First-principles data

LDA predicts that In2AsPS2 (Pm) (remark: doubtful: it includes the strain energy of another functional's geometry) has an E_mix (ref. InAsS and InPS, both P21/m) of -1.439 meV atom⁻¹.